1. calcium oxide, shear strain of +1.8% between the [110] and [001] directions: r2SCAN-L strain-induced change in total energy 1.086 meV/atom, shear stress σs 1.433 GPa